Simulation summary

harmonic transition-state theory on rev-vdW-DF2 run on the reaction MoO(PhEt)* → MoO* + PhEt* on Mo(321), PhEt: ethylbenzene (remark: this method missed its lab check on barriers) finished: log10 of the forward rate constant in s⁻¹ at 200 °C = 4.3, log10 of the forward rate constant in s⁻¹ at 300 °C = 5.8, log10 of the forward rate constant in s⁻¹ at 400 °C = 6.8, base-10 logarithm of the per-site reverse rate constant in s⁻¹ at 300 °C and unit coverages = 6.2
harmonic transition-state theory on rev-vdW-DF2 run on the reaction MoO(OH)Br2* → MoOBr2* + OH* on Si-terminated hexagonal MoSi2(10-11) (remark: this method missed its lab check on barriers) finished: log10 of the forward rate constant in s⁻¹ at 200 °C = 9.5, log10 of the forward rate constant in s⁻¹ at 300 °C = 10.1, log10 of the forward rate constant in s⁻¹ at 400 °C = 10.5, base-10 logarithm of the per-site reverse rate constant in s⁻¹ at 300 °C and unit coverages = 2.3
harmonic transition-state theory on RPBE//rev-vdW-DF2 run on the reaction CCHCHCHCC* → CHCHCHC* + C2* on Al-terminated RuAl(100) finished: log10 of the forward rate constant in s⁻¹ at 200 °C = 5.9, log10 of the forward rate constant in s⁻¹ at 300 °C = 7.3, log10 of the forward rate constant in s⁻¹ at 400 °C = 8.3, base-10 logarithm of the per-site reverse rate constant in s⁻¹ at 300 °C and unit coverages = 8.8
harmonic transition-state theory on optB88-vdW//rev-vdW-DF2 run on HCHO(a) → CH₂(a) + O(a) step on the C49-TiSi₂(021) slab terminated by Si (bulk cell with a < c < b) (remark: the same calculation in rev-vdW-DF2 missed its lab check on barriers; the surface itself rearranges) finished: log10 of the forward rate constant in s⁻¹ at 200 °C = 7.7, log10 of the forward rate constant in s⁻¹ at 300 °C = 8.7, log10 of the forward rate constant in s⁻¹ at 400 °C = 9.4
harmonic transition-state theory on rev-vdW-DF2 run on reaction [CH3][N]1[SiH]2[N]([CH3])[C]12[CH3]* → cyclo[C(CH3)(NCH3)N(CH3)SiH]* on Ir(111) (remark: this method missed its lab check on barriers; a pose with a barely broken bond is lower; it probably has a faster way to split; further bonds break past the saddle) finished: log10 of the forward rate constant in s⁻¹ at 200 °C = 8.8, log10 of the forward rate constant in s⁻¹ at 300 °C = 9.5, log10 of the forward rate constant in s⁻¹ at 400 °C = 10.0
harmonic transition-state theory on rev-vdW-DF2 run on HCOOH(ads) → CHOH(ads) + O(ads) on Rh(111) at a CH₂CHCH₂ precoverage of 3.0 nm⁻², cell cross-section 1.01 nm^2 (remark: this method missed its lab check on clean surfaces' barriers) finished: log10 of the forward rate constant in s⁻¹ at 200 °C = 3.6, log10 of the forward rate constant in s⁻¹ at 300 °C = 5.1, log10 of the forward rate constant in s⁻¹ at 400 °C = 6.2, base-10 logarithm of the per-site reverse rate constant in s⁻¹ at 300 °C and unit coverages = 6.2, log10 of the probability of reaction per impinging gas molecule at 300 °C, provided the layer does not block it = -7.1
harmonic transition-state theory on rev-vdW-DF2 run on elementary step Ti(CH₃)Cl₂* + AlH₃Cl* → TiH(CH₃)Cl₂* + AlH₂Cl* on the Al-terminated (110) surface of γ-TiAl (remark: this method missed its lab check on barriers; a bond is so stretched that an adsorbate may be little more than its pieces; no saddle, as the path falls straight to the products) finished: common logarithm of the rate constant of the forward reaction in s⁻¹ per site, at 200 °C and unit coverages = 12.6, common logarithm of the rate constant of the forward reaction in s⁻¹ per site, at 300 °C and unit coverages = 12.6, common logarithm of the rate constant of the forward reaction in s⁻¹ per site, at 400 °C and unit coverages = 12.6, base-10 logarithm of the per-site reverse rate constant in s⁻¹ at 300 °C and unit coverages = 10.7
harmonic transition-state theory on optB88-vdW//rev-vdW-DF2 run on the reaction Ni(tmeda)Cl2* + H* → Ni(tmeda)Cl* + HCl* on Ni-terminated δ-Ni2Si(100) (axes b < a < c), tmeda: tetramethylethylenediamine (remark: the same calculation in rev-vdW-DF2 missed its lab check on barriers; only an estimate, as no saddle converged) finished: common logarithm of the rate constant of the forward reaction in s⁻¹ per site, at 200 °C and unit coverages = 3.7, common logarithm of the rate constant of the forward reaction in s⁻¹ per site, at 300 °C and unit coverages = 5.6, common logarithm of the rate constant of the forward reaction in s⁻¹ per site, at 400 °C and unit coverages = 7.0, base-10 logarithm of the per-site reverse rate constant in s⁻¹ at 300 °C and unit coverages = 2.8